Task: estimate the r2SCAN meta-GGA result for orthorhombic ordered CrAs0.75P0.25 in Pmm2, no. 25.
Answer: bulk modulus K 106 GPa